Simulation summary

formula; system; functional; remark; ⁷¹Ga quadrupole coupling constant (C_Q) [MHz]
amorphous InGaZnO4 generated with a cooling rate of 270 K/ps; Ga atom (bonded to 4 O at 1.81 to 1.90 Å), pristine, quenched model 1; HSE06 on r²SCAN geometries; "such values missed their lab check; a learned potential made the glass"; 19.0